Simulation summary

Compound, Symmetry, Case, Theory, Result
IrRe₃, Pm3̄m, biaxially strained by +2% in the (001) plane, LDA+SOC, electronic DOS in a window of about ±0.2 eV centered on the Fermi energy 0.756 states/eV per atom; average band velocity magnitude at E_F 5.143 10⁵ m/s
Ag₅Ge, C2/m, -, r²SCAN, electronic DOS in a window of about ±0.2 eV centered on the Fermi energy 0.264 states/eV per atom